DFT results

HgZn3S4 (space group P-43m), (110) surface | r²SCAN+rVV10 | surface energy γ: 0.59 J m-2
α-SrSiO3 (space group C2/c), (11-1) surface | r²SCAN | surface energy γ: 0.84 J m-2
K2V3O8 (space group P4bm) | r²SCAN+U | ΔH$_f$: -2.46 eV atom⁻¹
Be2SnGeP4 (space group I-4), Li on Be's site | the study of a defect (r²SCAN, against HSE06's band edges) | dopant E$_{form}$ (mid-gap Fermi level): 0.81 eV
orthorhombic potassium sodium hexafluorosilicate (KNaSiF$_6$) (space group Pnma) | r²SCAN+rVV10 | m*$_{DOS}$,e: 0.58 m₀ | density of states effective mass of holes m$_{dh}$: 12.98 m₀ | closest approach in energy of the next band to the lowest conduction band in the vicinity of the CBM: 1.53 eV | electron effective mass in the lightest direction: 0.58 m₀ | effective electron mass m$_n$* in the direction of largest mass: 0.59 m₀ | energy of the lowest opposite-spin conduction state above the conduction band minimum: 0.00 eV
orthorhombic CdTbNaTe$_3$ (space group Cmcm), (0 1 0) surface plane | r²SCAN+rVV10 (remark: 4f levels left out) | electron affinity at the semilocal level: 2.70 eV | IE (semilocal DFT): 4.43 eV
orthorhombic Zr$_6$GaN$_4$ (space group Cmcm), (0 0 1) surface plane | RPA, on RPBE's structures | CO adsorption energy E$_{ads}$ calculated within the random-phase approximation (RPA): -2.62 eV
trigonal NiTa$_2$S$_4$ (space group P$\bar{3}$m1) | r²SCAN+rVV10 | maximum local magnetic moment: 0.88 Bohr magnetons | saturation magnetisation μ_0M_s: 0.00 T | modulus of the electron spin polarization P(E$_F$): 0.00 % | E(lowest non-FM order) − E(FM): -8 meV per magnetic atom
cubic MoCaSrBaO$_6$ (space group F$\bar{4}$3m) | HSE | net magnetic moment μ: 0.00 μB/atom
tetragonal ordered ZnTe$_{0.8}$Se$_{0.2}$ (space group I$\bar{4}$) | r²SCAN+rVV10 | ρ: 5.66 g/cm³ | energy relative to competing phases: 9 meV/atom | cohesion energy: 2.70 eV atom⁻¹
cubic tin(IV) sulfide (SnS$_2$) (space group Fd$\bar{3}$m), yttrium substituting for tin | r²SCAN, against HSE06's band edges | donor ionization energy ΔE$_D$ from the conduction band edge: 1.33 eV | acceptor ionization energy ΔE$_A$ from the valence band edge: 0.75 eV | distance of the deepest charge transition level from the closer band edge: 0.75 eV
cubic PbCa$_3$S$_4$ (space group Pm$\bar{3}$m) | r²SCAN+rVV10 | theoretical band gap: 1.33 eV